Computed values

formula  symmetry  case  theory  result
UGeTe4(010) slab  Cmc21  -  HSE06, as a correction to r2SCAN+rVV10  E_vac − E_VBM (HSE06) 5.30 eV; HSE06 electron affinity of the most stable surface 4.15 eV
HfTa2C3(010) slab  Immm  -  r²SCAN  electron work function 3.34 eV
BiNi2ScO6  R3  -  HSE  calculated min. direct gap 2.43 eV; ρ_calc 6.83 g/cm3; signed distance to the hull of all other phases (positive above) 75 meV per atom
Cu15Al16RhTe16S16  P1  -  B3LYP  calculated band gap including spin-orbit coupling 2.16 eV; ρ_calc 4.36 g/cm3; signed distance to the hull of all other phases (positive above) 70 meV per atom
LaNiIrGa2  P4/nmm  -  r²SCAN  net magnetization 0.00 μB per atom
SrB2Se4  Cccm  -  the study of doping limits (r2SCAN, against HSE06's band edges)  p-type pinning energy relative to the VBM -0.09 eV; n-type pinning energy below the CBM 0.92 eV; max(n-type doping limit below CBM, p-type doping limit above VBM) 0.92 eV
Cu3Cr2IrO6  C2/m  -  r2SCAN+U  ρ_calc 7.15 g/cm3; signed distance to the hull of all other phases (positive above) 59 meV per atom
Cd6Zn(SH)S6Cl  Cm  (010) surface  band alignment in G0W0 (on r2SCAN's bands)  IP (G0W0) 7.08 eV; G0W0 electron affinity of the most stable surface 4.23 eV
LuAl26B54  P6/mmm  -  r²SCAN  net magnetization 0.00 μB per atom
In8Te12S3  C2/c  -  r2SCAN+rVV10  volume 32.3 Å³/atom
Fe9Zn  P4/mmm  -  r²SCAN  ρ_calc 7.91 g/cm3; signed distance to the hull of all other phases (positive above) 16 meV per atom; crystal binding energy relative to isolated atoms 4.33 eV per atom; total DOS at the Fermi energy 0.64 per eV per atom
Sc16Ni15  Pm  NM calculation  r²SCAN  calculated band-gap energy 0.00 eV
β-PbO2  P42/mnm  -  r²SCAN  net magnetization 0.00 μB per atom
Al3SbBr6  P63  Zn on Al's site  r2SCAN+rVV10, against HSE06's band edges  acceptor ionization energy ΔEA from the valence band edge 0.99 eV; depth of the defect's deepest level from the nearer band edge 0.99 eV; defect luminescence band maximum 1.65 eV; classical capture barrier 1.42 eV
BiGaO3  P4mm  -  r2SCAN+rVV10  net magnetization 0.00 μB per atom
CeNi3  Pmma  -  r2SCAN+rVV10  ρ_calc 9.13 g/cm3; signed distance to the hull of all other phases (positive above) 48 meV per atom; crystal binding energy relative to isolated atoms 5.05 eV per atom; total DOS at the Fermi energy 0.79 per eV per atom
W7HgTeSe  P4/nmm  -  r2SCAN+rVV10  bulk modulus K 87 GPa
W3PoTe12O48  P-1  -  r2SCANh  calculated band-gap energy 2.65 eV
YZnGaGe  P-3m1  -  r²SCAN  net magnetization 0.00 μB per atom
Cs2LuF5  Cmcm  -  r²SCAN  net magnetization 0.00 μB per atom
NdCuBi2(113) slab  P4/nmm  -  r2SCAN+rVV10  surface energy σ 0.88 J m⁻²
KLa5Th2O2  C2/m  -  r2SCAN+rVV10  heat of formation -1.07 eV per atom
TiNb2Co2NiSi3(110) slab  P21/c  NM calculation  r²SCAN  surface energy σ 2.68 J m⁻²
K2Ba2Te3  P4/nmm  -  HSE  calculated min. direct gap 2.46 eV